Calculated properties

BF3 adsorbed on the clean AlN(10-10) surface, coverage 1.08 per nm², reacted: split into BF2 (on Al and N) and F (on Al), 1 B-F bond opened by RPBE-D3//r2SCAN+rVV10 (remark: not checked against measurements; other products may be lower) => reactive adsorption energy E_ads vs. gas-phase adsorbate (more negative = stronger binding) -3.10 eV
GaInO4Zn (P2/m, #10), antisite Ga on the Zn sublattice complexed with the In vacancy (Ga_Zn–V_In), with an ordered cation distribution, In sublattice site surrounded by 6 O at 2.19 Å on average, net spin moment 1 μB when the charge is -1 and 0 μB when it is -2 by HISS (remark: from an extrapolated curve; such barriers missed their lab check, and real ones can be far lower) => classical hole capture barrier at charge -2 from the configuration coordinate diagram 0.08 eV
amorphous Ga-Zn oxide (Ga:Zn = 2:1), O atom (neighbours Ga at 1.81 Å (which has 4 O), Ga at 1.84 Å (5 O), Zn at 2.06 Å (4 O); 3.53 Å from the defect) at an O vacancy (charge 0; the missing O was bonded to 2 Ga and 1 Zn; nearest metals Ga at 1.4 Å, Ga at 1.6 Å, Zn at 2.4 Å, Ga at 3.1 Å and Ga at 3.3 Å) by r2SCAN with a full core hole (remark: such values missed their lab check; a learned potential made the glass) => O K-edge XAS onset shift vs. the same atom in the defect-free structure -0.42 eV, O K-edge XAS centroid shift vs. the same atom in the defect-free structure 0.33 eV
one palladium atom incorporated substitutionally on the titanium sublattice 4.5 Å beneath the C49-TiSi2(021) surface terminated by silicon, lattice constants in the order a < c < b by rev-vdW-DF2 (remark: this method missed its lab check on pure metals; the real surface would probably be partly covered by its own adatoms) => substitution energy of Pd for Ti relative to bulk Pd and bulk Ti 2.42 eV
a shorted capacitor of wurtzite Zn0.67Mg0.33O (0001) between N-ended VN(111) electrodes, 8 cation planes thick, ordered alloy with zigzag chains of the rarer cation, rock-salt VN strained to fit the film, abrupt single-domain model, planes counted from the interface that the polarization points away from by r2SCAN+rVV10 (remark: not checked against measurements; an electrode reconstructed) => out-of-plane polar displacement of cations relative to anions in cation layer 1 0.57 Å, out-of-plane polar displacement of cations relative to anions in cation layer 2 0.61 Å, out-of-plane polar displacement of cations relative to anions in cation layer 3 0.62 Å, out-of-plane polar displacement of cations relative to anions in cation layer 4 0.62 Å, out-of-plane polar displacement of cations relative to anions in cation layer 5 0.62 Å, out-of-plane polar displacement of cations relative to anions in cation layer 6 0.62 Å
anionic OH⁻ etching of the In-O bond of the In(OH)2(H2O)-OSn(OH)3 cluster (model of an In, Ga, Zn or Sn oxide, e.g. IGZO or ITO) in water, hydrolytic pathway, 1 M etchant, 3 added explicit waters by PBE0-D3(BJ)/SMD//B3LYP-D4 (remark: this method missed its lab check; includes the metal's uptake of water; the metal may hold too few waters; forms with a further bridge, which can be much lower, were left out) => TS Gibbs energy relative to the separated reactants at 25 °C (In-O breaks, H transfers) -72.1 kJ/mol
amorphous Ga-Zn oxide (Ga:Zn = 5:1), Ga atom (bonded to 6 O; 3.66 Å from the defect) at an O vacancy with one H 2.8 Å away (charge -1; as H on metal; the missing O was bonded to 3 Ga; the metals nearest to the vacant site are Ga at 1.5 Å, Ga at 1.6 Å, Ga at 2.3 Å, Ga at 2.9 Å and Ga at 3.1 Å) by r²SCAN (remark: such values missed their lab check; a learned potential made the glass; metals trap two of the electrons) => ⁷¹Ga C_Q -21.1 MHz, EFG asymmetry parameter η 0.73
diffusion of the O self-interstitial along the (110) twin boundary in monoclinic ZrO2, charge state 0 by GGA-PBEsol (remark: the same calculation in r2SCAN missed its lab check) => ΔE_seg (reference: same defect in bulk ZrO2, negative = segregation favored) -0.28 eV
Ru-decorated Σ13 [001](320) symmetrical tilt boundary in fcc copper, solute in place of Cu, solute density per area 1.45 nm⁻² by LDA + Landauer transport (remark: the same calculation in r2SCAN missed its lab check on pure metals' clean boundaries; what a magnetic solute adds depends strongly on the functional; the functionals differ on the solute's moment; may not be converged; its magnetic state is unsure) => spin-up specific resistance 0.587 fΩ m², spin-down resistance-area product 0.587 fΩ m²
monoclinic Ga2O3, S on the O site complexed with the Ga vacancy (S_O–V_Ga), Ga site with 4 O neighbours at a mean 1.84 Å and O site with 3 Ga neighbours at a mean 1.87 Å, magnetic moment 0 μ_B at q = +1 and 1 μ_B at q = 0 by r2SCAN + one-dimensional multiphonon theory with HSE06 coupling (remark: one charge is never the lowest (negative U); the same atoms are lower as another defect; it has rearranged away from the named sites; from an extrapolated curve; other routes probably dominate; such values missed their lab check badly, and real capture can be far faster) => direct nonradiative multiphonon electron capture cross section at T = 300 K, initial charge state +1 1.5e-24 cm²
(11-20) face of 4H-SiC, initially bare, after uptake of 14.9 S per square nanometre, surface area of 1.07 nm² per cell by HSE06//r2SCAN+rVV10 (remark: a rebuilt layer, which a real surface needn't reach; r2SCAN+rVV10 missed its lab check on level shifts) => valence band edge of the top half of the slab, referenced to the vacuum level -6.04 eV, LUMO level of the upper half of the slab relative to vacuum -4.80 eV
nitrided SiO2 on the polar faces of 4H-SiC, C atom (bonded to 4 Si at 1.86 to 2.00 Å; 2.8 Å from the defect's centre; 1.3 Å into the 4H-SiC from the interface at the Si face (0001) of 4H-SiC) at interstitial H (charge -1; 1.5 Å into the amorphous SiO2 from the interface at the Si face (0001) of 4H-SiC) in a stack by HSE06 ΔSCF (remark: atoms' shifts narrowly missed their lab check; one small model of the interface; includes a wider rearrangement of the stack; atoms move off their sites) => EB(C 1s) − ⟨EB⟩(C 1s inside defect-free 4H-SiC) -0.83 eV
a-In–Ga–Zn–O with cation ratio In:Ga:Zn = 2:1:2, Zn atom (bonded to 5 O; 3.86 Å from the defect) at an O vacancy holding one H (charge -1; as H on metal; the missing O was bonded to 1 In, 1 Ga and 1 Zn; nearest metals Ga at 1.8 Å, Zn at 1.9 Å, Zn at 2.5 Å, In at 2.7 Å and Ga at 3.6 Å) by HSE06 on r2SCAN geometries (remark: such values missed their lab check; a learned potential made the glass; it may ionize in a larger cell; metals trap two of the electrons, and in HSE06 such forms are almost never as stable as charge +1; the sign means little, as η is near 1) => ⁶⁷Zn quadrupole coupling constant (C_Q) -9.0 MHz
Ti diffusion along the Σ7 (321)[-111] symmetric tilt grain boundary in fcc Al by RPBE (remark: the same calculation in r2SCAN missed its lab check; metastable, as the host can rebuild around the defect) => migration energy of the substitutional titanium–aluminum vacancy complex along [-111] 1.03 eV, migration energy of the substitutional titanium–aluminum vacancy complex along [1-45] 1.03 eV
Al2O3 on In0.5Ga0.5As(001) (As-term.), Al atom (bonded to 5 O at 1.84 to 2.12 Å and 1 As at 2.73 Å; bonded to the added O; 1.4 Å into the amorphous Al2O3 from the interface) at an As dangling bond (backed by one Al, one Ga and one In) with added OH (charge -1; spin moment 1 μB; 0.1 Å into the In0.5Ga0.5As from the interface) in a stack by HSE06 ΔSCF (remark: atoms' shifts narrowly missed their lab check; one small model of the interface; the alloy is an ordered stand-in; the mean of any spin-split line; the passivant doesn't stay bonded at the defect; the defect has rebonded away from its first site; the frozen core made Al's shifts 12% off in test molecules) => Al 2p binding energy shift with respect to the same atom without the defect -0.49 eV
[NbO(H3SiO4)2(OH)(H2O)2](aq), distorted octahedral, singlet, ligand bound by 2 O, protonated at O ×6; ligand, in any protonation state: silicate by ωB97M-V/SMD//B3LYP-D4 with no outer waters => q_IAO(Nb) 1.83 e, mean intrinsic atomic orbital (IAO) charge per H3SiO4 ligand -0.49 e, mean IAO charge of the aqua ligands 0.13 e, oxo ligand charge (IAO) -0.68 e, hydroxide ligand IAO charge -0.43 e, maximum hydrogen IAO charge 0.436 e